Calculated properties

## CO2 adsorbed on a bare GaN(10-10) slab, coverage 1.01 per nm², intact
HSE06-D3//r²SCAN+rVV10 results
remark: not checked against measurements
adsorption energy (negative if bound): -1.84 eV

## Nb2N [P-31m], Mn migration by the vacancy mechanism, on Nb's site, paired with a vacancy of Nb
optB86b-vdW on r²SCAN geometries results
remark: the same calculation in r2SCAN missed its lab check
Ea for diffusion at constant cv: 2.33 eV

## cubic Y2O3 [Ia-3], Ca on Y's site, charge -1, on the Y site with 6 O at 2.28 Å, atom: Y with 6 O at 2.22 to 2.36 Å, 3.5 Å from the defect
HSE06 ΔSCF on r²SCAN geometries results
remark: such values missed their lab check, which had only other elements
Y 3d core-level shift relative to the same site in the perfect crystal: -0.37 eV
Y 3d core-level binding energy shift relative to the average over Y sites in the perfect crystal: -0.40 eV

## α-alumina [R-3c], Ta_Al center, charge -1, spin 3/2, about C3 symmetry, nucleus: Al with 6 O at 1.79 to 2.01 Å, 3.24 Å from the atom with the most spin, mean of 3 alike
hybrid DFT (HSE06) results
quadrupole coupling constant CQ(²⁷Al): -5.19 MHz
η_EFG: 0.60
Voronoi spin population of the atom: 0.008 electrons
s-projected spin magnetization within the atom's PAW sphere: 0.001 electrons
p-projected spin magnetization within the atom's PAW sphere: 0.001 electrons
d-projected spin magnetization within the atom's PAW sphere: 0.002 electrons

## ZnTe (zinc telluride), (Cl_Te + H_i) complex, charge 0, C2v symmetry, local vibrational mode: the 4th highest of 4
DFT (r2SCAN) results
fractional contribution of the defect's chlorine atom to the kinetic energy of the mode: 0.74
mode KE fraction on one Zn at 2.39 Å from defect Cl (higher of 2 values): 0.07
kinetic energy fraction of the mode localized on the smaller contributor of the 2 Zn neighbors at 2.39 Å from the defect Cl: 0.07
displacement angle θ relative to ⟨110⟩ (defect Cl): 0 deg

## gas-phase protolysis Ti(N(CH3)2)4 + (CH3)3CNH2 → Ti((CH3)3CNH)(N(CH3)2)3 + HN(CH3)2
PBE0-D3(BJ)//ωB97X-D3(BJ) results
remark: the same calculation in ωB97M-V missed its lab check on transition metals' reaction enthalpies
enthalpy change from reactants to products at 298 K: 4.6 kJ mol⁻¹

## AlN(10-10), with one F on each top Al and one H on each top N, etch step *NH + HI(g) → I (on 1 Al) + *NH-H (HI splitting its H-I bond), 0.93 nm² cell
transition-state theory on rev-vdW-DF2//r²SCAN+rVV10 results
remark: not checked against measurements
log10 of the reaction rate per free site in s⁻¹ from the gas phase at 1 Torr and 25 °C: -32.8
log10 of the reaction rate per free site in s⁻¹ from the gas phase at 1 Torr and 250 °C: -17.8
log10 of the reaction rate per free site in s⁻¹ from the gas phase at 1 Torr and 600 °C: -9.8
log10 of the rate constant in s⁻¹ for reaction from the adsorbed state at 25 °C: -28.9
log10 of the rate constant in s⁻¹ for reaction from the adsorbed state at 250 °C: -11.6
log10 of the rate constant in s⁻¹ for reaction from the adsorbed state at 600 °C: -2.4

## amorphous 2:1:3 indium-gallium-zinc oxide, 12 Ga atoms, defect-free, quenched sample 6
r²SCAN with semicore states results
remark: such values missed their lab check; a learned potential made the glass
mean absolute ⁷¹Ga quadrupolar coupling constant C_Q over all sites: 16.4 MHz
mean absolute ⁷¹Ga quadrupolar coupling constant C_Q over the 8 sites coordinated by 4 O atoms: 16.8 MHz
mean absolute ⁷¹Ga quadrupolar coupling constant C_Q over the 4 sites coordinated by 5 O atoms: 15.5 MHz

## aqueous species Bi(C2H3N3)2(H2O)6³⁺, square antiprismatic, singlet, ligand bound by 2 ring N, protonated at ring N ×2; ligand, in any protonation state: 1,2,4-triazole
B3LYP-D4/C-PCM with 12 explicit outer waters results
mean bismuth–ring nitrogen bond length: 2.512 Å
mean bond length ⟨Bi–Ow⟩: 2.565 Å
number of solute–outer water hydrogen bonds with the solute as donor: 12
count of accepted hydrogen bonds from outer-sphere water: 5

## (111)-oriented polar orthorhombic HfO2 (space group Pca2_1) between short-circuited (0001)-oriented ruthenium electrodes, 6 cation planes thick, hcp Ru strained to fit the film, abrupt single-domain model, polarization counted from cubic fluorite, with 1/2 F added for each outermost cation at its top interface, polarized toward the top interface
TASK on r²SCAN+rVV10 geometries results
remark: not checked against measurements
shift in the top-electrode electron injection barrier, referenced to the stoichiometric interface: -0.06 eV

## adsorbate layer of CN on NiAl(100) with Al termination, 1.0 nm² cell
rev-vdW-DF2 results
Φ at 9.0 adsorbates per nm²: 7.78 eV
layer-averaged Bader charge of the adsorbates at a surface density of 9.0 nm⁻²: -0.89 e

## hydroxylated monoclinic HfO2 (-111) with terminal and bridging OH densities of 2.3 and 2.3 nm⁻² respectively, reaction O-H* + SiH3Me → O-SiH2Me* + H2 (first ligand exchange), 1.31 nm² cell
HSE06-D3(BJ)//r²SCAN+rVV10 results
remark: r2SCAN+rVV10 missed its lab check on barriers
forward barrier from the adsorbed state: 0.79 eV
transition-state energy relative to the separated reactants: 0.09 eV
back-reaction barrier from the surface-bound products: 1.39 eV
overall kinetic barrier (largest E_later − E_earlier over all pairs of states, counting desorption): 0.79 eV

## sphalerite (zinc sulfide), Mg_Zn center, with the pure elements as reservoirs
rev-vdW-DF2 with HSE06 band edges results
remark: not checked against measurements
ΔHf (EF = E_VBM + Eg/2): -1.18 eV
lowest-formation-energy charge state at midgap: 0.00 e

## A-lanthanum oxide, Cu_La center, net spin 1 μB at charge +1 and 0 μB at charge 0
DFT (r2SCAN) results
remark: it has rearranged away from the named sites; the same atoms are lower as another defect; the host itself traps this carrier about as well; this method missed its lab check
(0/1+) CTL above the VBM: 0.05 eV
(0/1+) CTL below the CBM: 4.17 eV

## InAlP2 [P-4m2], interstitial Li, with the pure elements as reservoirs
r²SCAN with HSE06 band edges results
remark: a lower state may be missing; not checked against measurements
ΔHf (EF = E_VBM + Eg/2): -0.54 eV
lowest-formation-energy charge state at midgap: 1 e

## near-interfacial H_i defect in the SiO2-on-4H-SiC(1-100) structure, 5.6 Å into the 4H-SiC from interface 2, bonded to 1 C at charge +1, bonded to 4 Si at charge -1
DFT (r2SCAN) results
remark: one site in one model; shallow levels aren't counted
stable charge state q at EF = EV (4H-SiC): 1 e
stable defect charge in the n-type limit (EF = E_CBM) of 4H-SiC: -1 e

## antimony-doped c-SrTiO3 (Pm-3m) (Sb on 12.5% of Ti sites, 2.1×10²¹ Sb atoms per cm³), periodic array of neutral dopants, at the undoped r2SCAN lattice, no spin-orbit coupling
HSE06 on r²SCAN geometries results
remark: not checked against measurements; forms that distort the whole host were lower
doped-to-undoped band velocity ratio at the Fermi surface, corrected for supercell band folding: 0.93
Bloch spectral weight of the unfolded band at the Fermi level EF: 90 %
Sb band character at EF: 0.6 %
fraction of the band on the replaced host atom prior to doping, at the Fermi surface: 12 %

## amorphous gallium-zinc oxide (5:1 Ga:Zn), O atom (bonded to 1 Ga and 2 Zn; 3.11 Å from the defect) at interstitial H (charge -1; as a hydroxyl; nearest metals Ga at 2.3 Å, Ga at 2.4 Å, Ga at 2.6 Å, Ga at 2.7 Å and Zn at 3.1 Å)
LAK on r²SCAN geometries results
remark: such values missed their lab check; a learned potential made the glass; metals trap two of the electrons
oxygen-17 quadrupolar coupling C_Q: 4.63 MHz

## ceria (CeO2) [Fm-3m], interstitial Co, in the growth that favours it most, with chemical potentials relative to the elements of 0 eV for Co
r²SCAN with HSE06 band edges results
remark: a lower state may be missing; an unsure finite-size correction; not checked against measurements
formation energy in the +5 charge state with the Fermi level at the valence band maximum: -4.74 eV

## MgO (magnesium oxide), Pt_Mg center, net spin 1 μB at charge -1 and 0 μB at charge -2
DFT (r2SCAN) results
mass-weighted displacement ΔQ between charge states -1 and -2: 12.39 amu^½ Å
maximum atomic displacement between charge states -1 and -2: 0.83 Å

## m-zirconia, Au_Zr center, charge 0, spin 1/2, about C1 symmetry, nucleus: Zr with 7 O at 2.06 to 2.25 Å, 4.77 Å from the atom with the most spin
DD-PBE0 on HSE06 geometries results
remark: this charge is never the stable one; the isotropic part is numerically unsure by about 3 MHz; the isotropic part lacks core polarization
isotropic component of the ⁹¹Zr hyperfine tensor: -2.77 MHz

## Sr4Zr3O10 (Ruddlesden-Popper), (001) film at +2% biaxial strain, space group P21/c, the ideal Ruddlesden-Popper cell's axes a ≤ b, single domain at 0 K and fixed strain
r²SCAN+rVV10 with PBEsol's Born charges and ε∞ results
remark: not checked against measurements; the Ruddlesden-Popper cell can't hold tilts that may lower it
relative permittivity normal to the film between −1 and +1 MV/cm: 19.5
out-of-plane induced polarization at 1 MV/cm: 1.63 μC/cm2
energy density ∫E dP on charging to 1 MV/cm along the surface normal: 0.81 J/cm³

## amorphous 2:3:1 indium-gallium-zinc oxide, O atom (neighbours Ga at 1.84 Å (which has 4 O), In at 2.17 Å (5 O), In at 2.44 Å (6 O), In at 2.49 Å (5 O); 2.49 Å from the defect) at an O vacancy with one H 2.1 Å away (charge -1; as H on metal; the missing O was bonded to 1 In and 2 Ga; the metals nearest to the vacant site are Ga at 1.6 Å, Ga at 1.6 Å, In at 2.3 Å, Ga at 3.5 Å and Ga at 3.8 Å)
DFT (r2SCAN) results
remark: not checked against measurements; a learned potential made the glass; metals trap two of the electrons, and in HSE06 such forms are almost never as stable as charge +1; without the cell's charged background, about 0.2 eV higher per unit of positive charge; with the core hole its sign may differ
initial-state chemical shift of the O 1s binding energy from its mean in the defect-free film: -0.10 eV
O 1s binding energy shift in the initial-state approximation, relative to the same atom without the defect: -0.40 eV

## CH3-precovered (6.5 nm⁻²), Si-terminated NbSi2(10-12) with adsorbed NbF5, 1.53 nm² cell
optB88-vdW//rev-vdW-DF2 results
remark: the same calculation in rev-vdW-DF2 missed its lab check on clean surfaces; the surface itself rearranges; an adsorbed state may be short-lived; a ligand has nearly left the adsorbed molecule; may include a further rebuilding of the surface; it binds differently on the clean surface
E_ads − E_ads(clean surface), positive if weaker: 0.17 eV